unsupported (001) nanosheet comprising 12 cationic layers of t-ZrO2 (P42/nmc), indexed with a = 3.6 Å, b = 3.6 Å, c = 5.2 Å, no adsorbates by one-shot HSE06 on r2SCAN+rVV10 orbitals and geometries (remark: not checked against measurements; the k-mesh can miss a band edge) => electron affinity from the bulk CBM, averaged over both surfaces 3.09 eV
unsupported (101) nanosheet comprising 5 cationic layers of t-HfO2 (P42/nmc), hkl in the 3.6 × 3.6 × 5.2 Å cell setting, 4 H2O/45 Å² adsorbed on each face by one-shot HSE06 on r2SCAN+rVV10 orbitals and geometries (remark: not checked against measurements; it may have no barrier to the lower form; some molecules are loosely bound and turn easily; sensitive to the arrangement of H; only metastable; the k-mesh can miss a band edge) => depth of the bulk conduction band minimum below the higher of the two surface vacuum levels 0.85 eV, bulk-based EA of the surface with the lower E_vac 0.61 eV
unsupported (110) nanosheet comprising 6 cationic layers of t-Hf0.5Zr0.5O2 (P42/nmc), planes indexed in a 3.6 × 3.6 × 5.2 Å lattice, alternating hafnium and zirconium planes, NH replacing oxygen at 2 site(s) per 26 Å² on each face by r2SCAN+rVV10 (remark: not checked against measurements; it may have no barrier to the lower form; sensitive to the arrangement of H; only metastable; the k-mesh can miss a band edge) => electron affinity from the bulk CBM, averaged over both surfaces 1.27 eV